First-principles data

## Au(111) on SiO2(0001) (quartz structure)
r2SCAN+rVV10 results
interfacial separation: 3.17 angstrom

## Zn(0001) in contact with Ta$_{2}$O$_{5}$(110) (B-type pentoxide type)
r2SCAN+rVV10 results
interfacial separation: 2.30 angstrom

## CoAl(110) in contact with SrO-terminated SrTiO$_{3}$(001) (cubic perovskite type)
r2SCAN+rVV10 results
interfacial separation: 2.62 angstrom

## Os(0001) on Ca-ended CaTiO3(010) (orthorhombic perovskite structure)
r2SCAN+rVV10 results
interfacial separation: 2.50 angstrom

## Ru(0001) in contact with Y$_{2}$SiO$_{5}$(−111) (X2 oxyorthosilicate type)
r2SCAN+rVV10 results
interfacial separation: 2.12 angstrom

## Pt(001) in contact with BaO-terminated BaZrO$_{3}$(001) (cubic perovskite type)
r2SCAN+rVV10 results
interfacial separation: 2.45 angstrom

## La(111) on CaF2(111) (fluorite structure)
r2SCAN+rVV10 results
interfacial separation: 2.53 angstrom

## Cr(110) in contact with Nb$_{2}$O$_{5}$(110) (B-type pentoxide type)
r2SCAN+rVV10 results
interfacial separation: 1.03 angstrom

## Ru(0001) on Ga2O3(0001) (corundum structure)
r2SCAN+rVV10 results
interfacial separation: 2.06 angstrom

## W(110) on B2O3(01−11) (trigonal boria structure)
r2SCAN+rVV10 results
interfacial separation: 2.16 angstrom

## Ni(111) in contact with SnO2-terminated BaSnO$_{3}$(001) (cubic perovskite type)
r2SCAN+rVV10 results
interfacial separation: 2.04 angstrom

## Cu(111) in contact with Ga$_{2}$O$_{3}$(11−20) (corundum structure)
r2SCAN+rVV10 results
interfacial separation: 1.80 angstrom

## CoAl(110) in contact with HfO$_{2}$(001) (baddeleyite structure)
r2SCAN+rVV10 results
interfacial separation: 1.33 angstrom

## Re(0001) in contact with Ga$_{2}$O$_{3}$(01−12) (corundum structure)
r2SCAN+rVV10 results
interfacial separation: 1.36 angstrom

## Ag(001) on CaF2(111) (fluorite structure)
r2SCAN+rVV10 results
interfacial separation: 2.65 angstrom

## Cu(111) on Hf-ended SrHfO3(010) (orthorhombic perovskite structure)
r2SCAN+rVV10 results
interfacial separation: 2.19 angstrom

## Ni(111) in contact with HfO$_{2}$(111) (baddeleyite structure)
r2SCAN+rVV10 results
interfacial separation: 1.42 angstrom

## Ru(0001) in contact with BaSO$_{4}$(001) (baryte type)
r2SCAN+rVV10 results
interfacial separation: 2.35 angstrom

## Bi(0001) in contact with YF$_{3}$(111) (β-YF3 type)
r2SCAN+rVV10 results
interfacial separation: 2.38 angstrom

## Nb(110) on BaF2(110) (fluorite structure)
r2SCAN+rVV10 results
interfacial separation: 2.22 angstrom

## RuAl(110) in contact with Al-terminated LiAlO$_{2}$(101) (γ-LiAlO2 type)
r2SCAN+rVV10 results
interfacial separation: 1.57 angstrom

## Cu(001) on NaCl(001) (rock salt structure)
r2SCAN+rVV10 results
interfacial separation: 2.87 angstrom

## Tl(0001) in contact with Al$_{2}$O$_{3}$(0001) (corundum structure)
r2SCAN+rVV10 results
interfacial separation: 2.46 angstrom

## Pt(111) on Ta2O5(111) (B-type pentoxide structure)
r2SCAN+rVV10 results
interfacial separation: 1.95 angstrom